formula  space group  system  theory  remark  density of states within about 0.4 eV of the Fermi energy [states/eV per atom]
Ti₂GeN  P6₃/mmc  -  MN15-L  -  0.473
Sc₂RhGeSi  C2/m  -  HSE06  -  0.403
YRh₃Cu₂  P6/mmm  neutral vacancy on the yttrium sublattice, supercell of 36 atoms  GGA-PBEsol  -  1.027
Sc₆PtSn₂  P31m  neutral platinum self-interstitial, supercell of 27 atoms  HSE06  -  0.709
Ti₂MnRh₂CoAl₂  P-4m2  nickel incorporated on the cobalt sublattice, 1 out of 4  TASK  doubtful: the average over energy may be far from the value at the Fermi level itself, and can even change the other way  0.383
UMoC₂  Pnma  -  SCAN+rVV10  -  0.911
CaCuO₂  Cmmm  -  HISS  -  0.151
TiMoB₄  P6/mmm  -  GGA-PBEsol  -  0.345
Po  R-3m  neutral Po vacancy, 32-atom cell  TM  -  0.588
In₆As₅Sb  P-1  neutral interstitial lithium, supercell of 24 atoms  r²SCAN  -  0.391
Y6Zn5Al  Cmmm  neutral Zn vacancy (site 3 of 3), 36-atom cell  GGA-PBEsol  -  0.863
WMoSiGe₃  Amm2  zinc incorporated on the germanium sublattice (next to 2 Ge, 3 Mo, 3 Si and 2 W), 1 out of 18  GGA-PBEsol  -  0.271